Calculated properties

a study of an altermagnet's splitting in HSE06 (with r2SCAN's k-mesh correction) run on NaAgMnTe2 [Fdd2] (remark: from a coarse k-mesh) finished: mean altermagnetic splitting in HSE06 = 0.070 eV
a test of r2SCAN+U+rVV10's magnetic order (no splitting calculated) run on Na2CoCl4 [No. 62] finished: mean altermagnetic splitting in HSE06 = 0.000 eV
a test of r2SCAN+U's magnetic order (no splitting calculated) run on double perovskite Sr2MnMoO6 [No. 14] finished: mean altermagnetic splitting in HSE06 = 0.000 eV
a test of r2SCAN+U's magnetic order (no splitting calculated) run on CaLa2FeO6 [No. 12] finished: mean altermagnetic splitting in HSE06 = 0.000 eV
a test of r2SCAN's magnetic order (no splitting calculated) run on VO(OH) [Pnma] finished: mean altermagnetic splitting in HSE06 = 0.000 eV
a test of r2SCAN+U+rVV10's magnetic order (no splitting calculated) run on CsTi2Cl7 [No. 141] finished: mean altermagnetic splitting in HSE06 = 0.000 eV
a study of an altermagnet's splitting in HSE06 (with r2SCAN+U's k-mesh correction) run on CoFeVO5 [No. 15] (remark: from a coarse k-mesh) finished: mean altermagnetic splitting in HSE06 = 0.102 eV
a test of r2SCAN+U's magnetic order (no splitting calculated) run on FeClF2 [No. 123] finished: mean altermagnetic splitting in HSE06 = 0.000 eV